reaction Ru(CH2CHCH2)(cod)* → Ru(cod)* + CH2CHCH2* on Ru(0001), cod: 1,5-cyclooctadiene / harmonic transition-state theory on optB88-vdW//rev-vdW-DF2 (remark: the same calculation in rev-vdW-DF2 missed its lab check on barriers; the saddle has no imaginary mode on a rigid slab) / log10 of the forward rate constant in s⁻¹ at 200 °C 12.0 / log10 of the forward rate constant in s⁻¹ at 300 °C 12.3 / log10 of the forward rate constant in s⁻¹ at 400 °C 12.5 / log10 k_b (s⁻¹ per site, unit coverages) at 300 °C 9.5
Rh–hfac bond cleavage on Rh(111) (Rh(hfac)(CO)* → Rh(CO)* + hfac*), hfac: hexafluoroacetylacetonate / harmonic transition-state theory on optB88-vdW//rev-vdW-DF2 (remark: the same calculation in rev-vdW-DF2 missed its lab check on barriers) / log10 of the forward rate constant in s⁻¹ at 200 °C 5.1 / log10 of the forward rate constant in s⁻¹ at 300 °C 6.4 / log10 of the forward rate constant in s⁻¹ at 400 °C 7.4 / log10 k_b (s⁻¹ per site, unit coverages) at 300 °C 8.7
SiHI(ads) → SiH(ads) + I(ads) on the Mo(321) surface / harmonic transition-state theory on r²SCAN+rVV10//rev-vdW-DF2 (remark: the same calculation in rev-vdW-DF2 missed its lab check on barriers; the saddle is mainly another motion than the bond's breaking) / log10 of the forward rate constant in s⁻¹ at 200 °C 10.6 / log10 of the forward rate constant in s⁻¹ at 300 °C 10.9 / log10 of the forward rate constant in s⁻¹ at 400 °C 11.1 / log10 k_b (s⁻¹ per site, unit coverages) at 300 °C -8.5
decomposition of adsorbed SiOC(CH3)(CHC(CH3)(O)) to adsorbed acetylacetonate and adsorbed atomic silicon on the (111) surface of iridium, acac: acetylacetonate / harmonic transition-state theory on rev-vdW-DF2 (remark: this method missed its lab check on barriers) / log10 of the forward rate constant in s⁻¹ at 200 °C 6.6 / log10 of the forward rate constant in s⁻¹ at 300 °C 7.7 / log10 of the forward rate constant in s⁻¹ at 400 °C 8.5 / log10 k_b (s⁻¹ per site, unit coverages) at 300 °C 9.8